DFT results

Within r2SCAN with spin-orbit coupling, self-consistent, Ca3FeIrO6 (R-3c) is found to have a MCA constant K from self-consistent r2SCAN calculations of 2.39 MJ/m³ and a MCA energy per magnetic atom calculated self-consistently with r²SCAN of 1.962 meV.
Within HSE06, ThCr2Si2-type BaZn₂P₂ is found to have a theoretical smallest direct gap of 0.93 eV.